Computed values

KRe3O2N4 (Amm2, no. 38) by DFT-r2SCAN -> E_f -0.73 eV/atom